## Ag2Cu3 (R-3m), on the lattice of Rh2Cu3
PET-OMat-S (machine-learned potential) results
bulk elastic modulus: 197 GPa

## hcp Al
WC results
bulk elastic modulus: 77 GPa
experiment: Al (Fm-3m): bulk modulus = 70 GPa (approximate)

## ordered Cd₀.₂Hg₀.₈Se₀.₄Te₀.₆ (No. 119)
SevenNet-l3i5 (machine-learned potential) results
bulk elastic modulus: 37 GPa

## YOCl (R-3m)
PET-OMAD-S+D3(BJ) (machine-learned potential) results
bulk elastic modulus: 51 GPa